* bilayer SiP: r²SCAN+rVV10 work of separation 0.253 J/m², tangential interface stiffness (Kt) 17.8 GPa/nm, vdW gap between facing atomic planes 2.272 Å
* CuBr(110) [F-43m] grown on AlInAs2(100) [P-4m2] [zincblende (110)], coincidence cell 3: HSE06 (remark: this method missed its lab check) barrier height for holes going from CuBr to AlInAs2 -0.43 eV, barrier height for electrons going from AlInAs2 to CuBr 0.34 eV
* CuInTe2(110) [I-42d] grown on AgI(110) [F-43m]: HSE06 (remark: not checked against measurements) barrier height for holes going from CuInTe2 to AgI 0.87 eV, barrier height for electrons going from AgI to CuInTe2 -0.57 eV
* Ni(111) on NiSi(011) (MnP structure): r²SCAN+rVV10 interlayer distance at the interface 1.63 Å